Calculated properties

compound & symmetry & case & theory & remark & result & measured \\
\hline
hexagonal diamond Si & P63/mmc & - & AFQMC & - & cohesive energy Ec 4.758 eV/atom & Si (diamond structure, Fd-3m): cohesive energy 4.63 eV per atom \\
tetragonal ZnTe & I4/m, No. 87 & - & vdW-DF3-opt2 & - & E_f -0.24 eV/atom & ZnTe (zincblende, F-43m): formation enthalpy -0.6177 eV/atom (298 K) \\
rhombohedral GaLiNiSr & R3m, No. 160 & - & HSE06 & - & D(E) averaged from about 0.2 eV below to about 0.2 eV above EF 0.516 states/eV per atom; average Fermi velocity 5.034 10⁵ m/s & - \\
ZrTiPbO2 & Cmcm & - & LDA & - & D(E) averaged from about 0.2 eV below to about 0.2 eV above EF 0.720 states/eV per atom; highest spin moment of any atom 0.000 μ_B & - \\
rhombohedral ZnMgSeTe & R3m, No. 160 & -0.8% (0001) biaxial strain & PBEsol on HSE06 bands+SOC & - & electron mobility (directional average, 300 K) 575.7 cm2/V·s; electron mobility at room temperature averaged over directions in the strained plane 570.9 cm2/V·s; μn (300 K, normal to strain plane) 585.2 cm2/V·s; hole mobility μh at room temperature (averaged over directions) 112.7 cm2/V·s; in-plane averaged hole mobility μh (strained plane, T = 300 K) 163.2 cm2/V·s; hole mobility perpendicular to the strained plane at room temperature 11.78 cm2/V·s & - \\
monoclinic KSbS₂ & C2/c, No. 15 & under uniaxial strain of -1.5% in the [010] direction & GGA-PBEsol & - & ΔE vs. the undeformed cell 0.265 meV per atom; uniaxial stress (+ tensile, − compressive) -0.202 GPa & - \\
trigonal ZnS & P3m1, No. 156 & -1.5% (101̄0) biaxial strain & GGA-PBEsol & - & calculated minimum direct band gap 2.153 eV & unstrained ZnS (sphalerite, F-43m): band gap 3.6 eV \\
cubic Rh₃Ti₅ & Im3̄m, No. 229 & - & TM & doubtful: it includes the strain energy of another functional's geometry & E_f -0.59 eV/atom & - \\
rhombohedral Sc₂ZnO & R3m, No. 160 & lattice fixed to that of MgSc₂O & HSE06 & - & calculated bandgap energy 0.00 eV & - \\
rhombohedral CdSrO₂ & R3̄m, No. 166 & - & mBJ & doubtful & direction-averaged hole mass mh (harmonic mean) 1.164 m₀ & - \\
monoclinic AlIn₂P₂As & Cm, No. 8 & - & HSE06 & - & d_min(In–first shell) 2.523 Å; maximum first-shell bond length around indium 2.664 Å & - \\
orthorhombic CdSnAsBi & I2₁2₁2₁, No. 24 & - & GGA-PBEsol & - & atomic volume 32.2 Å^3/atom & - \\